Simulation summary

O-covered Nb(110) at a coverage of 26.1 O atoms/nm², starting from the clean surface, 0.92 nm² cell
functional: RPBE//r2SCAN+rVV10
remark: a rebuilt layer, which a real surface needn't reach; r2SCAN+rVV10 missed its lab check on level shifts
Φ: 4.44 eV
work function change upon surface modification: 0.06 eV

monoclinic HfO2 in P21/c, S on O's site next to W on Hf's site, charge +1, spin 1/2, on the O site with 4 Hf at a mean 2.20 Å, about C1 symmetry, nucleus: Hf with 7 O at 2.03 to 2.25 Å, 3.27 Å from the atom with the most spin, mean of 2 alike
functional: r2SCAN on HSE06 geometries
atomic spin population (Voronoi partitioning): 0.007 electrons

second transition state of Mo-O bond breaking during aqueous etching of MoO3 with H3PO4 (modeled by the MoO2(OH)-OMoO2OH cluster), 1 further explicit water, etchant at 1 mol/L, a path on which the metal first binds the new group; at this point: Mo-O breaks and H transfer
functional: ωB97M-V/SMD//B3LYP-D4
Wiberg bond index of the Mo–O bond to the leaving group: 0.28
IAO net charge q(Mo) of the central atom: 1.93 e
IAO partial charge of the leaving oxygen atom: -0.76 e

amorphous InZnO_x (In/Zn = 1/5), O atom (of a hydroxyl; neighbours Zn at 1.92 Å (which has 4 O), Zn at 1.93 Å (3 O); H at 0.994 Å; 0.99 Å from the defect) at interstitial H (charge -1; as a hydroxyl; nearest metals Zn at 2.5 Å, Zn at 2.5 Å, Zn at 2.5 Å, Zn at 2.6 Å and Zn at 3.1 Å)
functional: HSE06 on r2SCAN geometries
remark: such values missed their lab check; a learned potential made the glass; it may ionize in a larger cell; metals trap two of the electrons, and in HSE06 such forms are almost never as stable as charge +1
¹⁷O quadrupole coupling constant (C_Q): -5.04 MHz
electric-field-gradient (EFG) asymmetry η: 0.89

trigonal HfS2 in P-3m1, no. 164, 1T polytype, in tension along [0001], other stresses relaxed
functional: r2SCAN+rVV10
small-strain Young's modulus: 37 GPa

β-Ga2O3 in C2/m, no. 12, Li(Ga)-V(O) complex, charge -1, spin 1/2, on the O site with 3 Ga at a mean 1.91 Å and the Ga site with 6 O at a mean 2.00 Å, about C1 symmetry, nucleus: O with 3 Ga at 1.84 to 1.94 Å, 1.86 Å from the atom with the most spin
functional: r2SCAN on HSE06 geometries
remark: this charge is never the stable one; in a test radical the isotropic part was over 25% off the all-electron value
isotropic ¹⁷O HFCC: -57.4 MHz
anisotropic part b of the ¹⁷O hyperfine interaction (A∥ = a_iso + 2b): -12.1 MHz

Ge(111) surface with each topmost Ge atom bonded to one H atom, etch step (*Ge)3GeH + MeOH(g) → (*Ge)3Ge(OCH3) + H2(g) (MeOH replacing H), 1.25 nm² cell
functional: HSE06-D3(BJ)//r2SCAN+rVV10 with a CCSD(T) cluster correction
remark: not checked against measurements
E_ads = E(surface + reactant) − E(surface) − E(reactant): -0.19 eV
E_rxn (non-interacting products minus non-interacting reactants): -0.10 eV
energy of reaction from infinitely separated reactants to surface-bound products prior to desorption: -0.17 eV
energy required to desorb the volatile reaction product: 0.07 eV

zincblende InP, Be(In)-O(P) complex, charge 0, C3v symmetry
functional: HSE06 at r2SCAN's lattice
mean bond length d_Be–P from the defect Be to its 3 nearest P atoms (64-atom host supercell, 1×1×1 k-mesh): 2.169 Å
mean bond length d_O–In from the defect O to its 3 nearest In atoms (64-atom host supercell, 1×1×1 k-mesh): 2.188 Å

CH3C(CH2)NCH2/NiSi(010) (Ni/Si-terminated, axis convention b < a < c)
functional: detailed balance with unit sticking on optB88-vdW//rev-vdW-DF2
remark: the same calculation in rev-vdW-DF2 missed its lab check on binding energies
log10 k_des (s⁻¹) at 200 °C: -16.5
log10 k_des (s⁻¹) at 300 °C: -10.3
log10 k_des (s⁻¹) at 400 °C: -5.9

reaction Sc(acac)3* → Sc(CH3C(O)CHC(CH2)O)(acac)2* + H* on Al/Sc-terminated Al3Sc(111) precovered with 6.9 H per nm², 2.03 nm² cell, acac: acetylacetonate
functional: optB88-vdW//rev-vdW-DF2
remark: the same calculation in rev-vdW-DF2 missed its lab check on clean surfaces' barriers; the search may have missed a lower arrangement of the layer; any barrier to entering the layer is left out
TS energy vs. gas-phase reactant: -1.54 eV

the reaction Co(iPr-dad)2* → Co(CH3CH(CH3)NCHCNCH(CH3)CH3)(iPr-dad)* + H* on Si-terminated CoSi2(111) precovered with 2.0 N(CH3)2 per nm², 1.49 nm² cell, iPr-dad: 1,4-diisopropyl-1,4-diazabutadiene
functional: optB88-vdW//rev-vdW-DF2
remark: the same calculation in rev-vdW-DF2 missed its lab check on clean surfaces' barriers; the barrier may be too high, as the path starts above the reactants' lowest state
reaction barrier measured from the adsorbed reactant: 0.97 eV
change in apparent activation energy relative to the clean surface, both measured from the gas phase: 0.25 eV

Cl-covered Pd(111) at a coverage of 5.1 Cl atoms/nm², starting from the clean surface, 0.79 nm² cell
functional: RPBE//r2SCAN+rVV10
remark: its electronic state is in doubt; r2SCAN+rVV10 missed its lab check on level shifts; r2SCAN+rVV10's magnetism here may be an artefact
Φ: 5.47 eV
work function change upon surface modification: 0.44 eV